Simulation summary

Formula & Symmetry & Method & ε1 at 633 nm & ε2 at 633 nm \\
\hline
orthorhombic CaY5Rh6 & Immm & r2SCAN & -5.2 & 9.0 \\